Calculated properties

CHGNet 0.3.0 (machine-learned potential) run on Ti4AlN3 [P63/mmc], -1.6% biaxial strain in the (0001) plane finished: energy difference ΔE with respect to the unstrained lattice = 4.416 meV atom⁻¹, direction-averaged in-plane stress σip (positive for tension) = -4.041 GPa
SevenNet-l3i5 (machine-learned potential) run on Mg2CdCaSe4 [Cm], +2% biaxial strain in the (001) plane finished: energy difference ΔE with respect to the unstrained lattice = 3.790 meV atom⁻¹, direction-averaged in-plane stress σip (positive for tension) = 1.011 GPa
WC run on cubic F2Sr, (110)-plane biaxial strain: +1% finished: energy difference ΔE with respect to the unstrained lattice = 1.289 meV atom⁻¹, direction-averaged in-plane stress σip (positive for tension) = 1.305 GPa
PBE run on CuGaO4Si [Cc], (001)-plane biaxial strain: +1.5% finished: energy difference ΔE with respect to the unstrained lattice = 2.438 meV atom⁻¹, direction-averaged in-plane stress σip (positive for tension) = 2.156 GPa
PET-OMat-S (machine-learned potential) run on Ag2BiLi4Sb [P4/nmm], -1% [100] uniaxial strain finished: energy difference ΔE with respect to the unstrained lattice = 0.293 meV atom⁻¹, σ (uniaxial, tension positive) = -0.495 GPa
MACE-MPA-0 (machine-learned potential) run on GdLaRu4Si4 [Cmmm], (010)-plane biaxial strain: +0.5% finished: energy difference ΔE with respect to the unstrained lattice = 0.745 meV atom⁻¹, direction-averaged in-plane stress σip (positive for tension) = 1.361 GPa
MEAM (force field) run on CoFe [Cmmm], +1.5% [001] uniaxial strain finished: energy difference ΔE with respect to the unstrained lattice = 1.785 meV atom⁻¹, σ (uniaxial, tension positive) = 3.372 GPa
PBE+D3(BJ) run on Pt2SSe3 [Cm], (100)-plane biaxial strain: -1.6% finished: energy difference ΔE with respect to the unstrained lattice = 6.365 meV atom⁻¹, direction-averaged in-plane stress σip (positive for tension) = -3.244 GPa
PET-MAD-S 1.6 (machine-learned potential) run on ZrGeO4 [R-3m], +3.6% shear strain between [1-100] and [0001] finished: energy difference ΔE with respect to the unstrained lattice = 1.167 meV atom⁻¹, tangential stress = 0.538 GPa
optB88-vdW run on GeLi2MoO6 [R-3], sheared by +3% between the [11-20] and [1-100] axes finished: energy difference ΔE with respect to the unstrained lattice = 3.071 meV atom⁻¹, tangential stress = 3.319 GPa
PET-OMat-S+D3(BJ) (machine-learned potential) run on hexagonal InN, (0001)-plane biaxial strain: +3% finished: energy difference ΔE with respect to the unstrained lattice = 20.02 meV atom⁻¹, direction-averaged in-plane stress σip (positive for tension) = 6.542 GPa
PBEsol run on Ga5P2As2Sb [Cm], -4.5% biaxial strain in the (001) plane finished: energy difference ΔE with respect to the unstrained lattice = 42.20 meV atom⁻¹, direction-averaged in-plane stress σip (positive for tension) = -6.836 GPa